Computed values

DFT-r2SCAN gives Ba₂Pt₃Zn₅ [#72] an absorption of a small sphere in water (400 to 700 nm) of 23 μm²/μm³ and an absorption of a small sphere in water (700 to 1350 nm) of 5.4 μm²/μm³.

r²SCAN+rVV10 gives AgTe2Se3 [I4/mmm] a states at Fermi level with spin-orbit coupling of 0.45 per eV per atom.